DFT results

## hexagonal close-packed Re, +1.2% (0001) biaxial strain
PET-OMAD-S (machine-learned potential) results
lowest optical phonon at the zone centre (negative if imaginary): 112.9 cm⁻¹

## AlAs, +4.5% uniaxial deformation along [001]
PBE results
lowest optical phonon at the zone centre (negative if imaginary): 337.4 cm⁻¹